Simulation summary

According to vdW-DF-cx, a (1 0 0) slab of Cr₂Rh₃Pt₄ [C2/m] (slab thickness = 8.1 Å) (remark: not the ground state; doubtful) has a work function Φ of 4.4 eV.

According to DFT-r2SCAN, rhodium at the palladium position (Rh_Pd) in Pd₃In [Pm3̄m] (substitution level 1/24) has a substitution energy E_sub of 0.7 eV.